Computed values

Crystal & Space group & Theory & Result \\
\hline
ordered In$_{0.5}$GaAl$_{0.5}$O$_3$ & R3 & MACE-MPA-0 (machine-learned potential) & shear modulus (Hill average) 84.91 GPa; Young's modulus (Hill average) 220.7 GPa; elastic constant C11 334.8 GPa; elastic constant C12 148.6 GPa; elastic constant C13 103.7 GPa; elastic constant C33 284.6 GPa \\
Mo1 N1 Ti1 & I$\bar{4}$m2 & PET-OMAD-S (machine-learned potential) & shear modulus (Hill average) 105.7 GPa; Young's modulus (Hill average) 273.6 GPa; elastic constant C11 428.7 GPa; elastic constant C12 128.5 GPa; elastic constant C13 165.5 GPa; elastic constant C33 256.9 GPa \\
ordered Mg$_{0.75}$Zn$_{0.25}$Ge$_{0.5}$Si$_{0.5}$N$_2$ & P1 & PET-MAD-S 1.6+D3(BJ) (machine-learned potential) & shear modulus (Hill average) 104.0 GPa; Young's modulus (Hill average) 260.5 GPa; highest zone-centre vibration of the computed cell 892.4 cm⁻¹; energy of mixing from Mg2GeSiN4 and Zn2GeSiN4 in the Pc structure -4.378 meV/atom \\
O8 Si2 Sn1 Ti1 & Pm & SevenNet-0 (machine-learned potential) & shear modulus (Hill average) 121.7 GPa; Young's modulus (Hill average) 312.0 GPa; highest zone-centre vibration of the computed cell 856.5 cm⁻¹; energy of mixing from SnSiO4 and TiSiO4 in the Pmn21 structure 4.648 meV/atom \\
ordered Sn$_{0.1875}$Ge$_{0.5625}$Si$_{0.25}$ & P3m1 & PET-OMAD-S (machine-learned potential) & shear modulus (Hill average) 33.08 GPa; Young's modulus (Hill average) 84.20 GPa; elastic constant C11 107.3 GPa; elastic constant C12 41.17 GPa; elastic constant C13 32.84 GPa; elastic constant C33 127.3 GPa \\
ordered Na$_{0.75}$Li$_{0.25}$GaS$_2$ & P$\bar{4}$ & PET-MAD-S 1.6 (machine-learned potential) & shear modulus (Hill average) 12.28 GPa; Young's modulus (Hill average) 33.29 GPa; highest zone-centre vibration of the computed cell 372.3 cm⁻¹; Poisson's ratio (Hill average) 0.355; longitudinal speed of sound in a polycrystal 4.388 km/s; transverse speed of sound in a polycrystal 2.080 km/s \\
A15 Nb$_3$Si & Pm$\bar{3}$n & GGA-PBE & shear modulus (Hill average) 76.49 GPa; Young's modulus (Hill average) 201.1 GPa; elastic constant C11 312.9 GPa; elastic constant C12 114.4 GPa; elastic constant C44 64.20 GPa; Poisson's ratio (Hill average) 0.314 \\
Ca1 Cl4 Mg1 & C2/m & PBE+D4 & shear modulus (Hill average) 12.16 GPa; Young's modulus (Hill average) 30.77 GPa; Poisson's ratio (Hill average) 0.265 \\
Bi2 Mn1 Se2 Te2 & R3m & MACE-MPA-0+D3(BJ) (machine-learned potential) & shear modulus (Hill average) 18.48 GPa; Young's modulus (Hill average) 48.28 GPa; elastic constant C11 68.99 GPa; elastic constant C12 27.13 GPa; elastic constant C13 30.06 GPa; elastic constant C33 61.12 GPa \\
ordered HgSe$_{0.25}$Te$_{0.5}$S$_{0.25}$ & Pm & Stillinger-Weber (force field) & shear modulus (Hill average) 16.94 GPa; Young's modulus (Hill average) 45.61 GPa; highest zone-centre vibration of the computed cell 328.2 cm⁻¹; energy of mixing from Hg4SeTe3 and Hg4SeS3 in the Pmm2 structure 9.970 meV/atom; Poisson's ratio (Hill average) 0.346; longitudinal speed of sound in a polycrystal 2.982 km/s \\
Al1 In2 N8 Sc4 Y1 & Pm & SevenNet-l3i5 (machine-learned potential) & shear modulus (Hill average) 89.47 GPa; Young's modulus (Hill average) 227.3 GPa; highest zone-centre vibration of the computed cell 625.7 cm⁻¹; energy of mixing from YSc4In3N8 and YSc4Al3N8 in the Pm structure 13.52 meV/atom \\
C1 Mo3 N1 Ti1 & Imm2 & MACE-MPA-0 (machine-learned potential) & shear modulus (Hill average) 79.19 GPa; Young's modulus (Hill average) 210.8 GPa \\